Simulation summary

monoclinic ZrO2 [No. 14], H interstitial defect neighboring a H interstitial defect, charge +1, spin 1/2, about C1 symmetry, nucleus: Zr with 7 O at 2.05 to 2.29 Å, 3.32 Å from the atom with the most spin
functional: HSE06
remark: hardly checked against measurements for such a metal; this charge is never the stable one; much of the isotropic part may be the PAW potential's error; the isotropic part is numerically unsure by about 3 MHz; the orbital term is left out, and may be large; the isotropic part lacks core polarization
⁹¹Zr Fermi contact term A_iso: 8.90 MHz

solute Mn atom at the [1-10] symmetric tilt CSL boundary Σ19(331) in FCC Cu, solute coverage of one atom per 1.11 nm²
functional: r²SCAN
remark: this method missed its lab check
segregation energy at the preferred site with respect to the substitutional position in bulk Cu (negative = exothermic): -0.22 eV

wurtzite GaN [P63mc], interstitial Na
functional: r²SCAN with HSE06 band edges
remark: a lower state may be missing
highest stable charge state: 1 e
q_min (lowest stable charge state): 0.00 e

amorphous InGaZnO4 of low density (4.75 g/cm³), In atom (neighbours O at 2.04, 2.16, 2.16 and 2.24 Å; H at 1.82 Å; nearest metal In at 3.04 Å; 1.66 Å from the defect) at an O vacancy holding one H (charge +1; as H on metal; the missing O was bonded to 2 In and 1 Zn; nearest metals In at 1.7 Å, In at 2.4 Å, Ga at 3.1 Å, Zn at 3.3 Å and In at 3.6 Å)
functional: r²SCAN
remark: such values missed their lab check, which had only other elements; a learned potential made the glass
¹¹⁵In NMR quadrupolar coupling parameter C_Q: -298 MHz
EFG asymmetry parameter η: 0.64

hydroxylated m-HfO2(-111) with terminal and bridging OH coverages of 2.3 and 2.3 nm⁻², intact adsorbed SiHMe3, at a coverage of 0.76/nm²
functional: r²SCAN on r²SCAN+rVV10 geometries
ΔE_vac (adsorbate-covered minus adsorbate-free surface): -0.44 eV

substitutional Sb at a site 2.2 Å below the Rh(111) surface
functional: rev-vdW-DF2
height of Sb relative to the top atomic plane of the clean surface: -2.08 Å
shift of Sb from its lattice site: 0.07 Å
nearest-neighbor Sb–Rh distance: 2.69 Å
net Bader charge of Sb: 0.84 e
maximum host-atom displacement: 0.10 Å

CH3CH* → CH3C* + H* on the Sc/Si-terminated ScSi(010) surface (lattice constants c < a < b)
functional: harmonic transition-state theory on rev-vdW-DF2
remark: this method missed its lab check on barriers
log10 k_fwd (s⁻¹) at 200 °C: 5.1
log10 k_fwd (s⁻¹) at 300 °C: 6.4
log10 k_fwd (s⁻¹) at 400 °C: 7.3
log₁₀(k_−1/s⁻¹), reverse step, per site with θ = 1 for each reacting adsorbate, T = 300 °C: 3.7

dried non-crystalline SiO2 featuring exposed, strained Si sites and free OH groups at an areal density of 1.4 nm⁻², reaction SiH4 → SiH3* + H*, 1.45 nm² surface unit cell
functional: r²SCAN+rVV10
remark: not checked against measurements; one patch of a glass that a learned potential made; the slab has a lower form
reaction energy from the separated reactants to the adsorbed products: -1.47 eV